Computed values

r2SCAN predicts that RhTiRuSe4 [Cm] has a ΔE$_{f}$ of -0.7 eV per atom.

r2SCAN predicts that La3Pd7Ge2 [I4/mmm] has an ε′(633 nm) of 2.7 and an imaginary permittivity ε″ at 633 nm of 18.